Crystal	System	Functional	Remark	Mean reaction energy (from zero up to this coverage) [eV]
Br-covered Al(111) at a coverage of 1.2 Br atoms/nm², starting from the clean surface	reaction HBr(g) → Br(surface) + 1/2 H2(g), in-plane supercell area: 0.83 nm2	RPBE//r2SCAN+rVV10	r2SCAN+rVV10 missed its lab check	-1.03
Br-covered Pt(111) at a coverage of 15.0 Br atoms/nm², starting from the clean surface	reaction HBr(g) → Br(surface) + 1/2 H2(g), in-plane supercell area: 0.80 nm2	rev-vdW-DF2//r2SCAN+rVV10	r2SCAN+rVV10 missed its lab check; a rebuilt layer, which a real surface needn't reach; r2SCAN+rVV10's magnetism here may be an artefact	-0.47